(001)-oriented polar orthorhombic Hf0.5Zr0.5O2 (space group Pca2_1) between short-circuited (110)-oriented tungsten electrodes, 8 cation planes thick, ordered alloy, bcc W strained to fit the film, abrupt single-domain model, polarization counted from cubic fluorite, polarized from bottom to top, with one added O atom in the bottom electrode, one per 79 Å², neutral cell, planes counted from the interface that the polarization points away from | r²SCAN+rVV10 (remark: not checked against measurements; the added atom left the layer that it was put in) | defect-induced band shift relative to the Fermi level in cation plane 1: -0.02 eV | defect-induced band shift relative to the Fermi level in cation plane 2: 0.01 eV | defect-induced band shift relative to the Fermi level in cation plane 3: 0.01 eV | defect-induced band shift relative to the Fermi level in cation plane 4: 0.01 eV | defect-induced band shift relative to the Fermi level in cation plane 5: 0.01 eV | defect-induced band shift relative to the Fermi level in cation plane 6: 0.01 eV
capacitor at V = 0 (film: wurtzite Al0.67Sc0.33N (0001), both electrodes: IrAl (001) with Ir termination), 8 cation planes thick, ordered alloy with zigzag chains of the rarer cation, CsCl-type IrAl strained to fit the film, abrupt single-domain model, polarized from bottom to top, with one N moved from the film's outermost layer into the electrode at the bottom interface, one per 83 Å², neutral cell, planes counted from the interface that the polarization points away from | r²SCAN+rVV10 (remark: not checked against measurements; the electrode is strained by up to 5.7%) | defect-induced band shift relative to the Fermi level in cation plane 1: -0.07 eV | defect-induced band shift relative to the Fermi level in cation plane 2: -0.06 eV | defect-induced band shift relative to the Fermi level in cation plane 3: -0.06 eV | defect-induced band shift relative to the Fermi level in cation plane 4: -0.07 eV | defect-induced band shift relative to the Fermi level in cation plane 5: -0.09 eV | defect-induced band shift relative to the Fermi level in cation plane 6: -0.10 eV
a shorted capacitor of polar (Pca21) ZrO2 (001) between Al(110) electrodes, 8 cation planes thick, fcc Al strained to fit the film, abrupt single-domain model, polarization counted from cubic fluorite, polarized from bottom to top, with one O moved from the film's outermost layer into the electrode at the top interface, one per 80 Å², neutral cell, planes counted from the interface that the polarization points away from | r²SCAN+rVV10 (remark: not checked against measurements; the electrode is strained by up to 6.5%; an electrode reconstructed) | defect-induced band shift relative to the Fermi level in cation plane 1: -0.02 eV | defect-induced band shift relative to the Fermi level in cation plane 2: -0.05 eV | defect-induced band shift relative to the Fermi level in cation plane 3: -0.06 eV | defect-induced band shift relative to the Fermi level in cation plane 4: -0.07 eV | defect-induced band shift relative to the Fermi level in cation plane 5: -0.08 eV | defect-induced band shift relative to the Fermi level in cation plane 6: -0.09 eV